Simulation summary

When Hf(CH3O)(MeCp)2(NH2) adsorbed on Hf/N-terminated HfN(100) is calculated with rev-vdW-DF2, the longest Hf-C bond length within the adsorbate is 2.82 Å, the Hf-O bond length within the adsorbate is 2.17 Å, the C-O bond length within the adsorbate is 1.42 Å and the Hf-N bond length within the adsorbate is 2.22 Å.